Simulation summary

crystal & symmetry & case & functional & remark & result \\
\hline
reaction MoCp2Cl* → MoCp2* + Cl* on Mo(110) & - & - & r2SCAN+rVV10//rev-vdW-DF2 & this method puts whole depositions too far uphill & reaction energy relative to isolated adsorbed species, without coadsorbate interactions -0.31 eV \\
gaseous TiEt & - & name: ethyltitanium & binary-encounter-Bethe (BEB) theory on Hartree-Fock orbitals with an ωB97M-V threshold & not checked against measurements; Hartree-Fock's electronic state may differ from DFT's & electron-impact total ionization cross section (TICS) at 50 eV 10.6 Å²; electron-impact total ionization cross section (TICS) at 70 eV 10.8 Å²; electron-impact total ionization cross section (TICS) at 100 eV 10.2 Å²; electron-impact total ionization cross section (TICS) at 200 eV 7.90 Å²; electron-impact total ionization cross section (TICS) at 500 eV 4.60 Å²; electron-impact total ionization cross section (TICS) at 1000 eV 2.78 Å² \\
mono-H-terminated Si(111), one H per top-layer Si & - & etch step (*Si)SiH3 + H(g) → *Si• + SiH4(g) (H• breaking the last Si-Si back bond; once the site has reacted with 2 H2), 1.15 nm² cell & HSE06-D3(BJ)//r2SCAN+rVV10 & not checked against measurements; its electronic state is in doubt & ΔE from separated reactants to adsorbed products, prior to desorption -1.84 eV; E$_{des}$ of the gaseous product 0.32 eV \\
OSG (SiCOH) with two methyl groups per three Si atoms (modeled as Si$_{27}$C$_{18}$O$_{45}$H$_{54}$) & - & reaction Si-O + H2O → Si-OH + H-O of one molecule with one Si-O bond, at one 1.64 Å bond picked for a low product, with the attacked Si bonded to 3 O and 1 C, and the leaving O to 2 Si at an angle of 140° to the bond, before the molecule comes & r2SCAN+rVV10 & the glass is a bond-switching model & net Bader charge of the silicon atom under attack 3.16 e; partial charge (Bader) on the leaving O -1.65 e \\
near-interface interstitial H atom in the Al$_2$O$_3$-on-Al$_{0.25}$Ga$_{0.75}$N(0001) stack & - & 1.4 Å into the amorphous Al2O3 from interface 1, the Ga face, (0001), of Al0.25Ga0.75N against Al2O3, bonded to 1 H at charge +1, bonded to 1 Al + 1 Ga at charge -1 & HISS & one site in one model; a metastable level in HSE06; the defect moves or rebonds away from this site; its depth differs with its charge; the same calculation in HSE06 missed its lab check & thermodynamic charge transition level ε(0/-1) referenced to the Al$_{0.25}$Ga$_{0.75}$N valence band maximum 3.08 eV \\
gas-phase proton-transfer reaction NbCl$_5$ + HI → NbCl$_4$I + HCl & - & - & transition-state theory with Eckart tunneling on ωB97M-V//ωB97X-D3(BJ) & this method missed its lab check on rates & log10 of the high-pressure-limit rate constant (cm³ molecule⁻¹ s⁻¹) at 100 °C -18.1; log10 of the high-pressure-limit rate constant (cm³ molecule⁻¹ s⁻¹) at 200 °C -17.0; log10 of the high-pressure-limit rate constant (cm³ molecule⁻¹ s⁻¹) at 300 °C -16.3; log10 of the high-pressure-limit rate constant (cm³ molecule⁻¹ s⁻¹) at 400 °C -15.7 \\
reaction Ru(EtCp)(dmpd)* + O* → Ru(dmpd)* + cyclo[C(CH2CH3)(O)CHCHCHCH]* on Ru(0001) precovered with 5.0 O per nm² & - & 1.59 nm² cell, dmpd: 2,4-dimethylpentadienyl & optB88-vdW//rev-vdW-DF2 & the same calculation in rev-vdW-DF2 missed its lab check on clean surfaces' barriers; a lower path, on which other bonds change too, may exist; DFT didn't follow the whole path; the clean surface's cell may differ in width; the clean surface's value is doubtful; it binds differently on the clean surface & transition-state destabilization relative to the clean surface, both energies referenced to the gas (positive = less stable) -0.11 eV \\
single B atom on freestanding 1L h-BN with one V_N defect & - & the relaxed defect's two sides differ, and one is called the upper & HSE06-D3(BJ) on r2SCAN+rVV10 geometries & r2SCAN+rVV10 missed the one such barrier measured; only between two bound sites, not for getting free; leaving the opening costs more; changing places with one of the sheet's atoms may be far easier; partly strain, at r2SCAN+rVV10's lattice constant & barrier to pass through the sheet from where it lands (from above) 0.12 eV; barrier to pass through the sheet from where it lands (from below) 0.12 eV \\
monoclinic HfO2 & P21/c & B on O's site, on the 4e site with 3 Hf + 1 O neighbours at a mean 2.19 Å & HSE06 & a charge may not be stable; the host's gap may be too narrow & E(0/+1) - E$_{VBM}$ 4.50 eV; E$_{CBM}$ - E(0/+1) 1.19 eV; E(-1/0) - E$_{VBM}$ 4.53 eV; E$_{CBM}$ - E(-1/0) 1.16 eV \\
hydrogen interstitial (H_i) in the vicinity of the SiO$_2$–4H-SiC(1-100) interface & - & 0.9 Å into the amorphous SiO2 from interface 1, bonded to 1 O at charge +1, bonded to 1 O at charge -1 & HSE06 & one site in one model; a metastable level; the H stays a proton, with its electrons on the stack's own atoms; this method missed its lab check & +1/0 CTL referenced to the 4H-SiC VBM 1.71 eV; E$_{CBM}$ − ε(+1/0) in 4H-SiC 1.42 eV; (+1/0) charge transition level above the VBM of amorphous SiO$_2$ 3.88 eV; (+1/0) charge transition level below the CBM of amorphous SiO$_2$ 3.59 eV; 0/-1 CTL referenced to the 4H-SiC VBM 1.66 eV; E$_{CBM}$ − ε(0/-1) in 4H-SiC 1.48 eV \\
Al3Nb & I4/mmm & interstitial Nb, in an open site, not as a dumbbell, lowest such form found, D022 structure & r²SCAN & - & relaxation volume in a 108-site supercell 30.6 Å³ \\
splitting of the silicon model compound Si(SiH$_3$)(OH)F-SiH$_3$ at the Si-Si bond by the HF$_2$⁻ anion in water & - & 3 further explicit waters, etchant at 1 mol/L, associative path & ωB97M-V/SMD//B3LYP-D4 & this method missed its lab check & ΔE$_{elec}$ of the product complex vs. separated reactants -193.9 kJ mol⁻¹ \\
titanium disilicide & Cmcm & $\mathrm{W_{Ti}}$ defect & RPBE & not checked against measurements & formation energy relative to the most stable W site in the extreme Ti-rich limit, where a native defect has zero formation energy 0.27 eV; formation energy relative to the most stable W site in the extreme Si-rich limit, where a native defect has zero formation energy 0.00 eV; ΔE$_f$ relative to the most stable W site (midpoint chemical potentials) 0.00 eV \\
Ge & Fd-3m & B on Ge's site at the 90° Shockley partial, Burgers vector 1/6⟨112⟩, line along ⟨110⟩, glide plane (111), core structure: glide set, with the double-period reconstruction, one defect per 16.1 Å of line & r²SCAN & - & d$_{NN}$(B) at the dislocation core, q = -1 2.09 Å; Löwdin atomic charge of B at the dislocation core (defect charge state -1) -0.62 e; distance from the dislocation core center to the most stable site, q = -1 4.5 Å; excess Voronoi cell volume in the defect-free core at its preferred segregation site (charge state -1) -5.8 % \\
rock-salt tin monophosphide & - & r2SCAN structure & r2SCAN + spin-orbit coupling + Boltzmann transport with a constant mean free path & the same calculation in r2SCAN missed its lab check & ordinary R$_H$ at 295 K (low-field limit, negative if electron-like) -2.36 ×10⁻¹⁰ m³/C \\
amorphous InGaZnO4 with 6.9 OH per nm² & - & reaction O-H* + InCl3 → O-InCl2* + HCl (first ligand exchange), 1.16 nm² cell & r2SCAN+rVV10 & one patch of a glass that a learned potential made & ΔE$_{ZPE}$ for the forward barrier from the adsorbed state -0.11 eV; ΔZPE‡ relative to the separated reactants -0.07 eV; zero-point energy correction to the adsorption energy before reaction 0.04 eV; ZPE(separated products) − ZPE(separated reactants) -0.12 eV \\